First-principles data

transition-state theory on rev-vdW-DF2//r2SCAN+rVV10 gives the reaction Si(nPr)(OMe)3 → Si(nPr)(OMe)2* + OMe* (Si(nPr)(OMe)3 = trimethoxy(propyl)silane) on bare W(110) (1.13 nm² cell, gas at 10 Pa) (remark: this method missed its lab check on sticking probabilities) a log10 kr (reverse reaction, kr in s⁻¹) at 250 °C of 5.1 and a log10 of the reaction probability at 250 °C of 0.0.